Calculated properties

At the r2SCAN+D3(BJ) level, the (112̄0) surface plane of MgSc₄PdCu₂ (R3̄m, no. 166) (9.3 Å film) shows a density of electronic states g(E) within roughly 0.2 eV on either side of the Fermi level of 0.859 states/eV per atom.
According to GGA-PBEsol, the (100) surface plane of Ca₂CuFeO₃Se (P4/nmm, no. 129) (3.8 Å film) has a density of electronic states g(E) within roughly 0.2 eV on either side of the Fermi level of 0.272 states/eV per atom, a spin polarization ratio near the Fermi energy of -85.70 % and a highest spin moment of any atom of 3.478 μB.
According to WC, a film, in (0001) orientation, of Pt₂AuSn₄ (about 9 Å thick (on the ordered crystal's own axes), with Al for the outermost Sn) (remark: doubtful) has a density of electronic states g(E) within roughly 0.2 eV on either side of the Fermi level of 0.546 states/eV per atom.
At the SOGGA level, the (110) surface plane of Sr₄RhAg₂ (C2/m, no. 12) (4.4 Å film) shows a density of electronic states g(E) within roughly 0.2 eV on either side of the Fermi level of 0.571 states/eV per atom.
According to r²SCAN, the (001) surface of Ti3MoRh (Cmcm) (6.6 Å film) has a density of electronic states g(E) within roughly 0.2 eV on either side of the Fermi level of 0.838 states/eV per atom.
According to DFT-LDA, the (100) surface plane of Mg₂Au₂Ag₃ (C2/m, no. 12) (8.8 Å film) has a density of electronic states g(E) within roughly 0.2 eV on either side of the Fermi level of 0.300 states/eV per atom.
According to r2SCAN+rVV10+SOC, the (100) surface plane of Zr₂IrPtSi₂ (Pmn2₁, no. 31) (5.8 Å film) has a density of electronic states g(E) within roughly 0.2 eV on either side of the Fermi level of 0.752 states/eV per atom.
At the r²SCAN level, the (110) surface plane of Sr₃Au₂Sn (P4/mmm, no. 123) (10.7 Å film) shows a density of electronic states g(E) within roughly 0.2 eV on either side of the Fermi level of 0.543 states/eV per atom.